Calculations on the reaction OH(surface) + HCl(g) → Cl(surface) + H2O(g) on OH-terminated MgO(111) (initial bridging hydroxyl density 13.1 nm⁻²) with 3.3 OH/nm² exchanged for Cl (surface unit cell of 0.92 nm²) with rev-vdW-DF2//r2SCAN+rVV10 (remark: not checked against measurements) yield an average ΔE of reaction over the coverage range from zero to the present coverage of -0.18 eV and an average reaction energy from 1.1 per nm² to this coverage of -0.10 eV. Calculations on substitutional point defect As_N in an unsupported h-BN monolayer with DFT-HSE06 (remark: such values missed their lab check) yield a (0/+1) thermodynamic transition level above the valence band edge of -0.61 eV, a (+1/0) charge transition level relative to the vacuum level of -7.18 eV, an acceptor ionization energy (-1/0) of 5.83 eV and a (0/-1) charge transition level relative to the vacuum level of -0.74 eV. Calculations on substitutional Pt at a top-layer Si site of Ni/Si-terminated NiSi(111) (Pt relaxes to an off-site position, axes chosen so that b < a < c) with RPBE on rescaled rev-vdW-DF2 geometries (remark: the same calculation in rev-vdW-DF2 missed its lab check on pure metals; a host atom moved far off its site; metastable, as a structure with a displaced host atom lies lower) yield an E_sub (Pt replacing Si, solid Pt and Si as references) of 0.37 eV and a segregation energy relative to the equivalent site 4.9 Å below the surface (negative if this site is favored) of -0.86 eV. Calculations on an O atom (bonded to 4 In at 2.16 to 2.37 Å) in amorphous indium zinc oxide with an atomic In:Zn ratio of 2:1 (melt-quench model no. 2, without defects) with DFT-r2SCAN (remark: such values missed their lab check; a learned potential made the glass) yield a ¹⁷O C_Q of -2.56 MHz and an asymmetry ηQ of the quadrupole coupling tensor of 0.33. Calculations on Au_5/TaC(100) (clean surface) (most favorable adsorption geometry found, cluster unreacted with the surface) with r2SCAN+rVV10 (remark: this method missed its lab check; a larger cell may hold a lower, longer shape) yield an average adatom–adatom binding energy per atom of the cluster, isolated-adatom reference (positive = attractive) of 0.31 eV, a binding energy of one atom to the rest of the adsorbed cluster, relative to an isolated adatom (positive if bound) of 0.37 eV, an energy per atom relative to the bulk metal of 0.59 eV, a per-atom atomisation energy of the adsorbed cluster into gas-phase atoms, leaving the clean slab of 3.23 eV and an E_3 + E_2 − EN (adsorbed clusters, N the total number of atoms) of 0.81 eV. With transition-state theory on optB88-vdW//r2SCAN+rVV10, we obtain for Mo(CO)6 adsorbed on a full inhibitor layer of 1,3-dimethylimidazol-2-ylidene (bound by IMe + H* → C5H9N2*; 0.7 per nm²) on non-crystalline SiO₂ with 4.1 surface OH groups per square nanometer (1.45 nm² surface unit cell) (remark: not checked against measurements; one patch of a glass that a learned potential made; the slab has a lower form; with estimated vibrations) an activation energy of non-dissociative desorption at 250 °C (Arrhenius) of 0.62 eV, a log10 of the molecular desorption rate constant in s⁻¹ at 150 °C of 9.0, a log10 of the molecular desorption rate constant in s⁻¹ at 250 °C of 10.4 and a log10 of the molecular desorption rate constant in s⁻¹ at 350 °C of 11.4. With ωB97M-V//ωB97X-D3(BJ), we obtain for the fragmentation pathway [RuO₂Br₂]⁺ → RuO₂Br + [Br]⁺ (gas phase) (remark: not checked against measurements) a ΔE_diss(0 K) of 3.35 eV. With HSE06 ΔSCF, we obtain for the mean line of the regular Hf atoms inside the amorphous HfO2 in a stack of a-HfO₂/a-SiO₂ stack (remark: one small model of the interface) an EB(Hf 4f, solid, from a-HfO₂ VBM) − EB(Hf 4f, HfF₄ gas, from E_vac) of -11.50 eV. With rev-vdW-DF2, we obtain for an adlayer of atomic I on Al-terminated Al3Ta(110) (1.4 nm² cell) a work function Φ at 4.3 nm⁻² of 5.00 eV, an average Bader charge per adsorbate at a coverage of 4.3 nm⁻² of -0.68 e, a work function Φ at 5.0 nm⁻² of 5.07 eV, an average Bader charge per adsorbate at a coverage of 5.0 nm⁻² of -0.67 e, a work function Φ at 5.7 nm⁻² of 5.06 eV and an average Bader charge per adsorbate at a coverage of 5.7 nm⁻² of -0.65 e. With RPBE, we obtain for an interstitial O atom (Oᵢ) in NiSi₂ [Fm3̄m] (at the global minimum of its migration energy profile) (remark: not checked against measurements) a relaxation volume of 13.0 Å^3. With DFT-r2SCAN, we obtain for a Ga atom (bonded to 5 O; to 4 O without the defect; 3.47 Å from the defect) at an O vacancy holding one H (charge -1; as H on metal; the missing O was bonded to 2 In, 1 Ga and 1 Zn; nearest metals In at 2.0 Å, In at 2.2 Å, Ga at 2.2 Å, Zn at 2.3 Å and Ga at 3.5 Å) in amorphous In-Ga-Zn oxide (In:Ga:Zn = 1:3:2) (remark: such values missed their lab check; a learned potential made the glass; metals trap two of the electrons, and in HSE06 such forms are almost never as stable as charge +1) a ⁷¹Ga QCC (C_Q) of 4.2 MHz and an asymmetry ηQ of the quadrupole coupling tensor of 0.63. Calculations on Pca2₁ Hf₀.₅Zr₀.₅O₂ with Lu on 12.5% and Ta on 12.5% of the cation sites (σ = 0, Hf₁₂Zr₁₂Lu₄Ta₄O₆₄ SQS (one configuration), homogeneous P reversal through Pbcm, O anions traversing the metal planes) with HSE06 on r2SCAN+rVV10 geometries yield a calculated electronic band gap (at the transition state) of 5.1 eV.